AgW3 (space group Fm-3m, cubic) by GGA-PBEsol -> calculated density 17.17 g/cm^3, average nearest-neighbor distance ⟨d_NN⟩ 2.746 Å, unit-cell parameter a 6.341 Å, mean W–neighbor distance (8 nearest neighbors) 2.746 Å, mean Ag–neighbor distance (8 nearest neighbors) 2.746 Å
Hg2TeO4 (space group P2/c) by r²SCAN+D3(BJ) -> calculated density 7.502 g/cm^3, average nearest-neighbor distance ⟨d_NN⟩ 1.961 Å, unit-cell parameter a 6.539 Å, b-axis lattice constant 4.943 Å, c lattice constant 8.119 Å, ∠(a, c) of the conventional cell 90.37 deg
Ga3Al3As2P4 (space group Cm, monoclinic) by GGA-PBEsol -> calculated density 3.699 g/cm^3, average nearest-neighbor distance ⟨d_NN⟩ 2.375 Å, unit-cell parameter a 17.01 Å, b-axis lattice constant 3.909 Å, c lattice constant 7.821 Å, ∠(a, c) of the conventional cell 103.3 deg
Zn2SeS (space group P-4m2) by GGA-PBEsol -> calculated density 4.846 g/cm^3, average nearest-neighbor distance ⟨d_NN⟩ 2.358 Å, mean S–neighbor distance (4 nearest neighbors) 2.337 Å, mean Se–neighbor distance (4 nearest neighbors) 2.421 Å
Cs2PbCdBr2Cl4 (space group P4/mmm, tetragonal) by GGA-PBE -> calculated density 4.138 g/cm^3, average nearest-neighbor distance ⟨d_NN⟩ 2.969 Å, unit-cell parameter a 7.781 Å, c lattice constant 5.880 Å, mean Cl–neighbor distance (2 nearest neighbors) 2.751 Å, mean Br–neighbor distance (2 nearest neighbors) 2.940 Å
SnO2 (space group P3121) by GGA-PBE -> calculated density 4.550 g/cm^3, average nearest-neighbor distance ⟨d_NN⟩ 1.971 Å, unit-cell parameter a 5.464 Å, c lattice constant 6.382 Å, mean Sn–neighbor distance (4 nearest neighbors) 1.975 Å; vs expt.: SnO2 (cassiterite, P42/mnm): density = 7 g/cm³ (synthetic)
Si5GeN8 (space group I-4, tetragonal) by GGA-PBEsol -> calculated density 3.905 g/cm^3, average nearest-neighbor distance ⟨d_NN⟩ 1.749 Å, unit-cell parameter a 6.499 Å, c lattice constant 6.547 Å, mean Ge–neighbor distance (4 nearest neighbors) 1.834 Å, mean Si–neighbor distance (4 nearest neighbors) 1.750 Å
Mg2SnZnO4 (space group P4/mmm, tetragonal) by GGA-PBEsol -> calculated density 5.311 g/cm^3, average nearest-neighbor distance ⟨d_NN⟩ 2.262 Å, unit-cell parameter a 4.523 Å, c lattice constant 4.534 Å, mean Mg–neighbor distance (6 nearest neighbors) 2.263 Å, mean Sn–neighbor distance (6 nearest neighbors) 2.263 Å